Computed values

| formula | space group | system | theory | remark | result |
|---|---|---|---|---|---|
| MgRb₂HF₃ | - | (100)-cut slab, film thickness ca. 10 Å, Miller indices {100} in the underlying tetragonal lattice, Cs substitution at the outermost Rb positions | DFT (PBEsol) | - | vertical distance between the top and bottom atoms 8.425 Å; nearest-neighbour separation between a substitutional atom and the host film 2.802 Å |
| NbHf₃C₂Si₂ | P3m1, no. 156 | neutral Nb on the Hf site (site 1 of 3), supercell of 32 atoms | optB88-vdW | - | electronic density of states near the Fermi level (within about 0.4 eV) 0.398 states/eV per atom |
| Pt3In8Ga | Pm-3m | - | hybrid DFT (HSE06) | - | electronic density of states near the Fermi level (within about 0.4 eV) 0.285 states/eV per atom |
| CoLa | P2₁/m, no. 11 | - | hybrid DFT (HSE06) | - | calculated E_gap 0.00 eV |
| Sc2Hf3N4 | P-3m1 | Bi substituting for Hf (3-fold site), 1 in 12 | DFT (LDA) | doubtful: it includes the strain energy of another functional's geometry | ΔE_sub 2.98 eV |
| Sr2MgCu3As4 | P-4m2 | Ge substituting for As (site 2 of 3), 1 in 16 | DFT (PBEsol) | - | electronic density of states near the Fermi level (within about 0.4 eV) 0.181 states/eV per atom |
| HgCu₂SiS₄ | Pmn2₁, no. 31 | Cr atom occupying a Hg lattice site, 1 out of 4 | DFT (r2SCAN) | - | lattice constant a 7.625 Å; lattice parameter b 6.374 Å; c-axis lattice parameter 6.247 Å; average bond length at the dopant site (4 nearest neighbors) 2.431 Å; relative change in volume per atom -1.237 % |
| Pd2AuAgSn4 | P-3m1 | (10-10) surface, 10.8 Å film | SevenNet-l3i5 (machine-learned potential) | - | surface energy per unit area 0.52 J m-2 |
| LiRbCl₂(1 0 0) slab | Cmcm, no. 63 | thickness t = 4.1 Å | DFT (PBEsol) | - | conduction band minimum below the vacuum level 1.80 eV |
| Mg₂Ge₂PSbAs₂ | C2, no. 5 | - | hybrid DFT (HSE06) | - | elastic Debye temperature θ_D 298.9 K |
| SnMgP | - | (101̄1)-cut slab, thickness ≈ 8 Å, indices referred to the ordered cell, Pb substituted for the outermost Sn | SCAN+rVV10 | - | electronic density of states near the Fermi level (within about 0.2 eV) 0.494 states/eV per atom |
| SnGa₃Au₄Ca₂ | P4̄m2, no. 115 | neutral Sn on the Ga site (4-fold site), supercell of 30 atoms | AM05 | - | electronic density of states near the Fermi level (within about 0.4 eV) 0.395 states/eV per atom |
| LaScPd2Ga2 | P-3m1 | (10-10) surface, 7.7 Å film | HSE03+SOC | doubtful: it includes the strain energy of another functional's geometry | surface energy per unit area 1.32 J m-2 |
| SrCo4Ge6 | - | (001) film, about 8 Å thick (on the ordered crystal's own axes), with Si for the outermost Ge | vdW-DF-C09 | doubtful: the gap is so narrow that the bands may be crossed or inverted | calculated E_gap 0.09 eV |
| P₂Se | P2₁/m, no. 11 | Sb atom occupying a Se lattice site, 1 out of 8 | DFT (LDA) | doubtful: it includes the strain energy of another functional's geometry | ΔE_sub 0.65 eV |
| TiAl₄GeO₁₀ | Amm2, no. 38 | neutral O vacancy (next to 3 Al and 1 Ti), supercell of 48 atoms | DD-r2SCANH | - | calculated widest DOS gap near the Fermi level E_F 3.487 eV; calculated energy gap between occupied and unoccupied states 2.969 eV |